monoclinic hafnium oxide (space group P2_1/c, monoclinic), Ni incorporated on the Hf sublattice (Ni_Hf), total magnetic moment 2 μB for q = -2 and 1 μB for q = -3 / HISS + one-dimensional multiphonon theory with HSE06 coupling (remark: a lower electronic state was found; the carrier changes its orbital on the way; one vibration describes it poorly; such values missed their lab check badly, and real capture can be far faster) / electron capture cross section by direct multiphonon emission at 300 K for the defect in charge state -2: 1.4e-23 cm²
gallium nitride, interstitial Mo (Mo_i), μ_tot(q = +4) = 0 μB, μ_tot(q = +3) = 1 μB, q = +3 in a metastable atomic configuration / HISS + one-dimensional multiphonon theory with HSE06 coupling (remark: a lower electronic state was found; an unsure charge correction; from an extrapolated curve; other routes probably dominate; such values missed their lab check badly, and real capture can be far faster) / electron capture cross section by direct multiphonon emission at 300 K for the defect in charge state +4: 1.4e-21 cm²